Simulation summary

- gaseous GaCl3(OMe2), name: trichloro(dimethyl ether)gallium: ωB97X-D3(BJ) widest Cl–Ga–O angle 102 °